DFT results

SnHfGeSiO₈ (Pm, no. 6) / MACE-MPA-0+D3(BJ) (machine-learned potential) / G_VRH: 114.2 GPa / polycrystalline Young's modulus (Hill): 291.0 GPa / frequency of the highest optical mode at Γ in the computed cell: 829.2 cm-1 / Hill-averaged Poisson ratio: 0.274 / longitudinal sound velocity vl (polycrystalline): 7.282 km/s / speed of sound (shear waves, polycrystal): 4.065 km/s
La4Mn3Co5Ge4 (R3m) / PET-OMat-S (machine-learned potential) / G_VRH: 32.32 GPa / polycrystalline Young's modulus (Hill): 84.94 GPa / frequency of the highest optical mode at Γ in the computed cell: 291.6 cm-1 / energy relative to the composition-weighted average of LaCo₂Ge and LaMn₂Ge in their R3̄m forms: -20.63 meV atom⁻¹